Computed values

* tetragonal MgPtIn4 in I4/mcm: r2SCAN resistivity times mean free path along worst axis 21.7 ×10⁻¹⁶ Ω m²
* Zr2TiIn3 in Cmmm: r2SCAN field gradient Vzz (Zr) 4.33 ×10²¹ V/m², field gradient's asymmetry (Zr) 0.15, quadrupole coupling size (Zr) 18.4 MHz, highest NQR line (Zr) 5.51 MHz, field gradient Vzz (Ti) 2.00 ×10²¹ V/m², field gradient's asymmetry (Ti) 0.35
* monoclinic CuMn(PO4)2 in P21/m: r2SCAN+U site moments (Cu) 0.14 μB, site moments (Mn) 3.27 μB
* orthorhombic Ba2Pd5Sn4 in Fmmm: r2SCAN electrons per atom (filled shells, Sn 5p) 2.9, band centre from the Fermi level (filled shells, Sn 5p) -2.91 eV
* CaMg5In6 in Immm: r2SCAN states at the Fermi level per eV per atom of its element (Ca 3d) 0.51, states at the Fermi level per eV per atom of its element (In 5s) 0.086, states at the Fermi level per eV per atom of its element (In 5p) 0.46
* orthorhombic Au3GaSi in Cmcm: r2SCAN interband ε2 (3 eV) 8.6, interband ε2 (5 eV) 5.8
* tetragonal LaMgCuGa2 in I-4m2: r2SCAN quadrupole coupling size (Mg) 3.22 MHz, highest NQR line (Mg) 0.965 MHz, field gradient Vzz (Cu) -0.76 ×10²¹ V/m², field gradient's asymmetry (Cu) 0.00, quadrupole coupling size (Cu) 4.06 MHz, highest NQR line (Cu) 2.03 MHz
* Bi2HfF11 in Ibam: r2SCAN permittivity at 633 nm (ε1) 1.6, permittivity at 633 nm (ε2) 0.72
* trigonal Cs4BaP6O18 in P31c: r2SCAN shifted to the HSE06 gap onset of direct absorption at 1 per μm 7.91 eV, theoretical onset above band gap 0.92 eV, onset of direct absorption at 10 per μm 8.69 eV, direct absorption at 589 nm 0.00 per μm, efficiency of an ideal solar cell 0.5 μm thick by direct absorption 0.0 %
* monoclinic ordered CaZr0.5Ti0.5N2 in P2/m: r2SCAN field gradient Vzz (Zr) 3.29 ×10²¹ V/m², field gradient's asymmetry (Zr) 0.15, quadrupole coupling size (Zr) 14.0 MHz, highest NQR line (Zr) 4.18 MHz, field gradient Vzz (Ti) -1.13 ×10²¹ V/m², field gradient's asymmetry (Ti) 0.92
* monoclinic ScTiTa2C4 in P2/m: r2SCAN (remark: metallic, and in good metals electrons carry most of the heat) bulk over shear modulus 1.28, longitudinal sound speed 7.67 km/s, transverse sound speed 4.74 km/s, mean sound speed 5.23 km/s, Debye temperature 697 K, minimum lattice thermal conductivity 1.9 W/(m K)
* monoclinic Ca2AlRhO6 in C2/m: r2SCAN site moments (Rh) 0.85 μB